Crystal & Space group & Case & Method & Remark & Result \\
\hline
splitting of surface-bound CH$_3$CH$_2$CH$_3$ into surface-bound CH$_3$CHCH$_3$ and one hydrogen adatom on the molybdenum/silicon-terminated (110) face of tetragonal MoSi$_2$ & - & - & optB88-vdW//rev-vdW-DF2 & not checked against measurements & Δ$_r$E for separately adsorbed species 0.43 eV \\
surface step MoBr* + H* → Mo* + HBr* on the Mo(110) surface & - & - & harmonic transition-state theory on optB88-vdW//rev-vdW-DF2 & the same calculation in rev-vdW-DF2 missed its lab check on barriers; only an estimate, as no saddle converged & common logarithm of the rate constant of the forward reaction in s⁻¹ per site, at 200 °C and unit coverages -10.5; common logarithm of the rate constant of the forward reaction in s⁻¹ per site, at 300 °C and unit coverages -6.1; common logarithm of the rate constant of the forward reaction in s⁻¹ per site, at 400 °C and unit coverages -3.1 \\
an isolated pair of neutral K atoms & - & lowest electronic state found, classical scattering by the repulsive part of the potential, by centre-of-mass energy & scalar-relativistic PBE0 & not checked against measurements & transport cross section at 100 eV 3.83 Å²; transport cross section at 300 eV 2.08 Å²; transport cross section at 1000 eV 0.938 Å²; transport cross section at 3000 eV 0.406 Å² \\
V_O with added H near the a-Al$_2$O$_3$/a-InGaZnO$_4$ interface & - & z = 2.4 Å into amorphous InGaZnO$_4$, with z = 0 at interface 1 & r2SCAN meta-GGA & one site in one model; not checked against measurements & binding energy of H relative to a free H atom (positive if bound), charge state +1 before and after binding 3.50 eV \\
methyl-terminated amorphous SiO$_2$ with residual OH (2.8 Si-CH$_3$ and 1.4 OH per nm²), a model of SiOCH & - & bis(ethylcyclopentadienyl)ruthenium adsorbed on a full inhibitor layer of HCOOH (bound by HCOOH + OH* → CHO2* + H2O; 1.4 per nm²), less one molecule per cell,, surface cell area 1.45 nm², p = 10 Pa & transition-state theory on optB88-vdW//r2SCAN+rVV10 & not checked against measurements; one patch of a glass that a learned potential made; the slab may have a lower form; with estimated vibrations & base-10 logarithm of the equilibrium fractional coverage of the intact adsorbate at 250 °C, without reactions -6.7 \\
non-crystalline InGaZnO$_4$ & - & Ga atom (bonded to 4 O at 1.83 to 1.90 Å), quenched, defect-free, sample ID 4 & HSE06 on r2SCAN geometries & such values missed their lab check; a learned potential made the glass; the sign means little, as η is near 1 & ⁷¹Ga QCC (C_Q) 15.3 MHz \\
a-Ga-Zn-O (Ga:Zn = 1:5) containing an O_i defect & - & - & HSE06 (relaxed in HSE06) & a learned potential made the glass; not checked against measurements, and a related check on crystals missed & standard deviation over sites of the effective correlation energy U 0.48 eV \\
GaAs (F-43m) with Cd on 1.56% of the Ga sites (3.4×10²⁰ cm⁻³) & - & periodic array of neutral dopants, at the undoped r2SCAN lattice, no spin-orbit coupling & r2SCAN meta-GGA & not checked against measurements & Fermi level position below the valence band maximum of the undoped host at the same hole concentration with a jellium background 0.143 eV \\
H incorporated interstitially just under the mixed Al–Ni termination of NiAl(110) & - & areal hydrogen concentration 1.4 nm⁻², lowest-energy configuration with the atom 2.15–4.3 Å below the surface & rev-vdW-DF2 & - & largest host-lattice atomic displacement u$_{max}$ 0.16 Å; host strain energy E$_{strain}$ 0.19 eV \\
surface-bound AlCl on the mixed Al/Co-terminated (110) plane of CoAl & - & A = 0.91 nm² & rev-vdW-DF2 & - & Φ(θ = 1.1 nm⁻²) 5.38 eV; average Bader charge per adsorbate at a coverage of 1.1 nm⁻² 0.72 e; Φ(θ = 6.6 nm⁻²) 4.66 eV; average Bader charge per adsorbate at a coverage of 6.6 nm⁻² 0.77 e; Φ(θ = 7.7 nm⁻²) 4.80 eV; average Bader charge per adsorbate at a coverage of 7.7 nm⁻² 0.79 e \\
c-elemental silicon & - & pair made of a substitutional B dopant and Mn at an interstitial site, lowest formation energy configuration for each q & HSE06 hybrid DFT & - & P$_{min}$ (q = +1, E$_F$ at VBM), lowest principal value of the elastic dipole tensor P$_{ij}$ (P > 0 for expansion) -6.0 eV; middle eigenvalue of the elastic dipole tensor, charge state +1, E$_F$ at the valence band maximum (positive for lattice expansion) -3.0 eV; highest principal component of the elastic dipole tensor, P$_{max}$ (charge state +1, Fermi level at the valence band maximum, positive for expansion of the host) -3.0 eV \\
In-Ga-Zn oxide (amorphous, 3:1:1 metal atomic ratio) & - & In atom (bonded to 5 O; to 6 O without the defect; 3.78 Å from the defect) at an O vacancy holding one H (charge +1; as H on metal; the missing O was bonded to 3 In and 1 Ga; nearest metals Ga at 1.7 Å, In at 2.3 Å, In at 2.6 Å, In at 2.7 Å and In at 3.3 Å) & LAK on r2SCAN geometries & such values missed their lab check, which had only other elements; a learned potential made the glass & quadrupole coupling constant C_Q of ¹¹⁵In 222 MHz \\
the gas-phase dissociative ionization e⁻ + CF3OCF=CF2 → CF2CFO⁺ + CF3 + 2 e⁻ & - & parent molecule: perfluoro(methyl vinyl ether) & r2SCAN-D4//ωB97X-D3(BJ) & - & thermochemical reaction threshold ΔE(0 K) 11.66 eV \\
the gas-phase reaction SiCl(CH3)3 + Si(OH)(CH3)(OSiH3)2 → Si(CH3)(OSiH3)2(OSi(CH3)3) + HCl & - & second reactant: a molecular model of a silanol beside a methyl; surface modeled: a low-k organosilicate & PBE0-D3(BJ)//ωB97X-D3(BJ) & not checked against measurements & 298 K reaction enthalpy -16.2 kJ/mol \\
C (carbon) & #227 & Zn at an interstitial site, 1e20 neutral defects per cm³ at 300 K, in the relaxation time approximation & HSE06 (partly with r2SCAN force constants) + T-matrix and Boltzmann transport & the same calculation in r2SCAN missed its lab check; from a small supercell, whose images affect the defect strongly & phonon frequency at 50% cumulative lattice thermal conductivity 3.9 THz; MFP at the 50% point of the phonon thermal conductivity accumulation function 1700 nm \\
In-Ga-Zn oxide (amorphous, 1:2:1 metal atomic ratio) & - & O atom (bonded to 2 In and 1 Ga; 3.18 Å from the defect) at interstitial H (charge -1; as H on metal; nearest metals Ga at 1.7 Å, In at 2.1 Å, In at 2.4 Å, Zn at 2.8 Å and In at 3.0 Å) & HSE06 on r2SCAN geometries & such values missed their lab check; a learned potential made the glass; usually not the lowest form at this charge; includes a lasting rearrangement of the glass & electric quadrupole coupling constant C_Q of the O-17 nucleus 5.30 MHz \\